Computed values

r2SCAN ΔSCF on r2SCAN+rVV10 geometries run on hydroxylated α-Al2O3(0001), with 15.3 bridging OH per nm², N atom (in a molecule with no bond to the surface; bonded to 2 C and Si; accepting an H bond from O) of intact adsorbed trimethyl(pyrrolidino)silane, coverage 0.73 per nm² (remark: not checked against measurements) finished: core-level N 1s binding-energy shift (relative to N bonded to 2 C and Si in gaseous SiMe3(NC4H8)) = -0.55 eV, initial-state part of the N 1s shift (relative to N bonded to 2 C and Si in gaseous SiMe3(NC4H8)) = 0.32 eV, final-state (screening) part of the N 1s shift (relative to N bonded to 2 C and Si in gaseous SiMe3(NC4H8)) = -0.87 eV
HSE06 ΔSCF on r2SCAN+rVV10 geometries run on bare monoclinic HfO2(001), N atom (bonded to 2 C and Hf, and to Hf of the surface; one of 2 alike) of intact adsorbed Hf(NMe2)4, coverage 0.95 per nm² (remark: not checked against measurements; the surface is metastable, as it has a lower form; partly dissociated, with a bond stretched by over 18%; includes a rearrangement of the slab) finished: core-level N 1s binding-energy shift (relative to N bonded to 2 C and Hf in gaseous Hf(NMe2)4) = 0.24 eV